[r2SCAN+U] Sr2FeRhO6 [R-3, No. 148], temperature: 300 K: lattice thermal conductivity (a) = 2.5 W/(m K), lattice thermal conductivity (b) = 2.5 W/(m K), lattice thermal conductivity (c) = 3.0 W/(m K)